The point defect Ta<sub>Zn</sub> in ZnSe (at the allowed chemical potentials that minimize its formation energy) was studied in r2SCAN with HSE06 band edges (remark: further charges may be stable), where its formation energy in the +3 charge state with the Fermi level at the valence band maximum equals -0.53 eV, its formation energy in the +2 charge state with the Fermi level at the valence band maximum equals -0.05 eV and its formation energy in the +1 charge state with the Fermi level at the valence band maximum equals 0.81 eV.
The point defect Hf<sub>Ca</sub> in CaHfTi<sub>2</sub>O<sub>7</sub> (space group P-1, #2) (Wyck. 2i, x/a = 0.25, y/b = 0.5, z/c = 0.5) was studied in r2SCAN with HSE06 band edges (remark: further charges may be stable), where its transition level ε(2+/+) measured from the VBM equals 3.77 eV and its transition level ε(2+/+) measured down from the CBM equals 0.86 eV.
Within r2SCAN+rVV10, the (001) surface of PbSe (space group Cmcm) (ending in half a plane of PbSe over PbSe) is found to have an E<sub>surf</sub> of 0.5 J/m2.
Within HSE06, copper-site vanadium in BaCu<sub>6</sub>Ge<sub>2</sub>S<sub>8</sub> (space group Pbcm, #57) (8e site (0.05, 0.0, 0.63)) is found to have a transition level ε(2+/+) measured from the VBM of 0.02 eV, a transition level ε(2+/+) measured down from the CBM of 2.06 eV, a transition level ε(+/0) measured from the VBM of 1.70 eV, a transition level ε(+/0) measured down from the CBM of 0.39 eV, a transition level ε(0/-) measured from the VBM of 1.82 eV and a transition level ε(0/-) measured down from the CBM of 0.27 eV.